{"compound": "h-BN", "space_group": "P63/mmc", "system": "Mg on B's site next to N on B's site, at the measured lattice, charge 0, spin 1/2, about C1 symmetry, nucleus: Mg with 4 N at 1.88 to 2.20 Å, part of the defect, 2.83 Å from the atom with the most spin", "method": "r²SCAN on HSE06 geometries", "²⁵Mg quadrupolar coupling constant CQ [MHz]": 8.86, "integrated spin magnetization in the atom's Voronoi volume [electrons]": 0.012}
{"compound": "α-cristobalite SiO₂(101) with a single-silanol density of 4.9 nm⁻²", "system": "band of the bend of OH bonded to two Hf (the higher in wavenumber of 2 such; one mode per cell) at the reacting site after the step Hf-O-H* + HfCl4 → Hf-O-HfCl3* + HCl (earlier: HfCl4 binds at O-H and loses Cl as HCl, then H2O replaces the grafted group's Cl with OH, releasing HCl (three times)), 1.6 nm² cell", "method": "r²SCAN+rVV10", "remark": "not checked against measurements; the product may have lower forms", "infrared intensity I⊥ (per cell, field perpendicular to the surface plane) [km/mol]": 34}
{"compound": "a-InGaZnO (In:Ga:Zn = 5:1:6)", "system": "Zn atom (bonded to 3 O and 1 H; to 4 O without the defect; 1.76 Å from the defect) at an O vacancy holding two H (charge 0; as two H on metals; the missing O was bonded to 1 In and 2 Zn; nearest metals Zn at 1.9 Å, In at 2.1 Å, Zn at 2.1 Å, Zn at 2.8 Å and Zn at 3.0 Å)", "method": "HSE06 on r²SCAN geometries", "remark": "such values missed their lab check; a learned potential made the glass; includes a lasting rearrangement of the glass", "⁶⁷Zn NMR quadrupolar coupling parameter C_Q [MHz]": -41.7}
{"compound": "gaseous Zr(vinyl)(NMe2)3", "system": "name: tris(dimethylamido)(vinyl)zirconium", "method": "G0W0@ωB97X-D3(BJ)//ωB97X-D3(BJ)", "remark": "not checked against measurements", "binding energy of occupied level 7, counted from the highest, with levels of like energy grouped [eV]": 13.0, "binding energy of occupied level 8, counted from the highest, with levels of like energy grouped [eV]": 13.8, "binding energy of occupied level 9, counted from the highest, with levels of like energy grouped [eV]": 14.6, "binding energy of occupied level 10, counted from the highest, with levels of like energy grouped [eV]": 15.0, "binding energy of occupied level 11, counted from the highest, with levels of like energy grouped [eV]": 15.4, "binding energy of occupied level 12, counted from the highest, with levels of like energy grouped [eV]": 15.9}